* Mg1 Pd4 Sb1 [C2/m], neutral Pd$_\text{Mg}$ center, 36-atom cell, from the pure elements: r2SCAN (remark: doubtful: it includes the strain energy of another functional's geometry) formation energy E$_f$ 1.10 eV
* S8 Sn2 Ti1 V1 [C2/m]: HISS largest atomic spin magnetic moment 1.061 μB
* In1 La2 Pt4 Si3 [P$\bar{4}$m2], neutral V$_\text{Pt}$ center (site 2 of 3), 30-atom cell, from the pure elements: BEEF-vdW (remark: doubtful: it includes the strain energy of another functional's geometry) formation energy E$_f$ 1.88 eV
* Ga2 Mn2 Si1 [P$\bar{3}$m1]: PBEsol+DMFT calculated electronic band gap 0.00 eV
* Hf3 N8 Sc5 [R$\bar{3}$m], C$_\text{N}$ center (next to 2 Hf and 4 Sc), 1 in 16: HSE06 (remark: doubtful: it includes the strain energy of another functional's geometry) substitution energy E$_{sub}$ 2.02 eV
* Mg2 Pd3 Sn1 [P$\bar{3}$m1], (10$\bar{1}$0) surface, 11.7 Å film: PET-OMat-S (machine-learned potential) surface energy γ 1.02 J/m^2
* Cr1 Ge2 Ti2 [P4/mbm], W$_\text{Ti}$ center, 1 in 12: r2SCAN lattice parameter a 6.411 Å, c 3.608 Å, average of the 6 shortest interatomic distances from the doping site 2.638 Å, ΔV$_{atom}$/V$_{atom}$ -0.233 %
* C6 Ti5 Zr1 [C2/m], P$_\text{C}$ center (site 1 of 2), 1 in 18: HSE06 N(E) within ~0.4 eV of E$_F$ 0.114 states/eV per atom
* CrSnO2 [R-3m], F substituting for O, 1 in 14: r2SCAN+rVV10 (remark: doubtful) N(E) within ~0.4 eV of E$_F$ 0.138 states/eV per atom
* Mo1 Se6 Ta1 W1 [Cm]: r2SCAN+rVV10 lattice parameter a 13.00 Å, unit-cell edge length b 3.360 Å, c 10.09 Å
* Al2 C2 Hf3 V1 [P3m1], (11$\bar{2}$0) surface, 6.3 Å film: SG4 (remark: doubtful: it includes the strain energy of another functional's geometry) surface energy γ 2.50 J/m^2
* hexagonal YH$_3$O$_3$: HSE12s calculated electronic band gap 5.92 eV